DFT results

Q: What does r²SCAN + SOC give for holes in Cu₃NbSeS₃ [No. 160]?
A: The S at carrier concentration 1e+18 cm⁻³ and T = 300 K is 569 μV K⁻¹, the S at carrier concentration 1e+19 cm⁻³ and T = 300 K is 373 μV K⁻¹, the S at carrier concentration 1e+20 cm⁻³ and T = 300 K is 194 μV K⁻¹ and the S at carrier concentration 1e+21 cm⁻³ and T = 300 K is 73 μV K⁻¹.

Task: estimate the HSE06 + SOC result for holes in In(TeO₃)Cl [No. 14].
Answer: S at carrier concentration 1e+18 cm⁻³ and T = 300 K 687 μV K⁻¹, S at carrier concentration 1e+19 cm⁻³ and T = 300 K 489 μV K⁻¹, S at carrier concentration 1e+20 cm⁻³ and T = 300 K 293 μV K⁻¹ and S at carrier concentration 1e+21 cm⁻³ and T = 300 K 109 μV K⁻¹

Task: estimate the r²SCAN + SOC result for electrons in In₇AlP₈ [No. 216].
Answer: S at carrier concentration 1e+18 cm⁻³ and T = 300 K -214 μV K⁻¹, S at carrier concentration 1e+19 cm⁻³ and T = 300 K -72 μV K⁻¹ and S at carrier concentration 1e+20 cm⁻³ and T = 300 K -28 μV K⁻¹

Q: What does HSE06 + SOC give for electrons in BaAs₂O₆ [No. 162]?
A: The S at carrier concentration 1e+18 cm⁻³ and T = 300 K is -395 μV K⁻¹, the S at carrier concentration 1e+19 cm⁻³ and T = 300 K is -205 μV K⁻¹ and the S at carrier concentration 1e+20 cm⁻³ and T = 300 K is -65 μV K⁻¹.

Q: What does HSE06 + SOC give for holes in CdGaPS [No. 160]?
A: The S at carrier concentration 1e+18 cm⁻³ and T = 300 K is 477 μV K⁻¹, the S at carrier concentration 1e+19 cm⁻³ and T = 300 K is 290 μV K⁻¹, the S at carrier concentration 1e+20 cm⁻³ and T = 300 K is 136 μV K⁻¹ and the S at carrier concentration 1e+21 cm⁻³ and T = 300 K is 37 μV K⁻¹.

Q: What does r²SCAN + SOC give for holes in Mg₂Cd₂Te₃Se [No. 5]?
A: The S at carrier concentration 1e+18 cm⁻³ and T = 300 K is 490 μV K⁻¹, the S at carrier concentration 1e+19 cm⁻³ and T = 300 K is 300 μV K⁻¹, the S at carrier concentration 1e+20 cm⁻³ and T = 300 K is 146 μV K⁻¹ and the S at carrier concentration 1e+21 cm⁻³ and T = 300 K is 48 μV K⁻¹.

Q: What does HSE06 + SOC give for electrons in LaAuO [No. 129]?
A: The S at carrier concentration 1e+18 cm⁻³ and T = 300 K is -518 μV K⁻¹, the S at carrier concentration 1e+19 cm⁻³ and T = 300 K is -322 μV K⁻¹, the S at carrier concentration 1e+20 cm⁻³ and T = 300 K is -126 μV K⁻¹ and the S at carrier concentration 1e+21 cm⁻³ and T = 300 K is -14 μV K⁻¹.

Task: estimate the HSE06 + SOC result for holes in Rb2PdI2Br4 [I4/mmm].
Answer: S at carrier concentration 1e+18 cm⁻³ and T = 300 K 504 μV K⁻¹, S at carrier concentration 1e+19 cm⁻³ and T = 300 K 312 μV K⁻¹, S at carrier concentration 1e+20 cm⁻³ and T = 300 K 155 μV K⁻¹ and S at carrier concentration 1e+21 cm⁻³ and T = 300 K 70 μV K⁻¹

Q: What does r²SCAN + SOC give for electrons in Ba₂GaHP₄O₁₄ [No. 2]?
A: The S at carrier concentration 1e+18 cm⁻³ and T = 300 K is -407 μV K⁻¹, the S at carrier concentration 1e+19 cm⁻³ and T = 300 K is -216 μV K⁻¹ and the S at carrier concentration 1e+20 cm⁻³ and T = 300 K is -70 μV K⁻¹.

Q: What does r²SCAN + SOC give for electrons in CaCuAs [No. 194] (remark: The undoped crystal's own electrons and holes change the coefficient by 10 μV/K or more up to 10¹⁹ per cm³ at 300 K, up to 10²⁰ at 600 K and up to 10²⁰ at 900 K, and the second set's often at heavier doping and lower temperature too. Those values, of which some even have their sign reversed, hang on the gap, and on giving electrons and holes the same relaxation time. r2SCAN usually makes a gap too narrow. HSE06 gives these bands a gap of 0.48 eV)?
A: The S at carrier concentration 1e+18 cm⁻³ and T = 300 K is 43 μV K⁻¹, the S at carrier concentration 1e+19 cm⁻³ and T = 300 K is -206 μV K⁻¹, the S at carrier concentration 1e+20 cm⁻³ and T = 300 K is -234 μV K⁻¹ and the S at carrier concentration 1e+21 cm⁻³ and T = 300 K is -87 μV K⁻¹.

Q: What does r²SCAN + SOC give for holes in Mg3ZnSe4 [P-43m]?
A: The S at carrier concentration 1e+18 cm⁻³ and T = 300 K is 578 μV K⁻¹, the S at carrier concentration 1e+19 cm⁻³ and T = 300 K is 381 μV K⁻¹, the S at carrier concentration 1e+20 cm⁻³ and T = 300 K is 196 μV K⁻¹ and the S at carrier concentration 1e+21 cm⁻³ and T = 300 K is 69 μV K⁻¹.

Q: What does HSE06 + SOC give for holes in AgAuGa₂Te₄ [No. 82]?
A: The S at carrier concentration 1e+18 cm⁻³ and T = 300 K is 349 μV K⁻¹, the S at carrier concentration 1e+19 cm⁻³ and T = 300 K is 189 μV K⁻¹, the S at carrier concentration 1e+20 cm⁻³ and T = 300 K is 81 μV K⁻¹ and the S at carrier concentration 1e+21 cm⁻³ and T = 300 K is 28 μV K⁻¹.